Calculated properties

Crystal, Space group, Case, Theory, Remark, Isotropic component of the germanium-73 hyperfine tensor [MHz], Anisotropic ⁷³Ge hyperfine coupling constant b (A∥ = a + 2b) [MHz]
diamond-cubic germanium, Fd-3m, "substitutional Bi complexed with substitutional S (Bi_Ge–S_Ge), at the measured lattice, charge 0, spin 1/2, about Cs symmetry, nucleus: Ge with 4 Ge at 2.44 to 2.45 Å, 2.44 Å from the atom with the most spin, mean of 2 alike", DD-PBE0 on HSE06 geometries, this charge is never the stable one; sensitive to the k-mesh; the isotropic part lacks core polarization, -19.9, -2.32
rutile germanium dioxide, -, "Al substituting for Ge complexed with Al substituting for Ge (Al_Ge–Al_Ge), charge 0, spin 1, about Cs symmetry, nucleus: Ge with 6 O at 1.83 to 1.97 Å, 1.97 Å from the atom with the most spin", r2SCAN on HSE06 geometries, the isotropic part lacks core polarization, 4.59, 0.16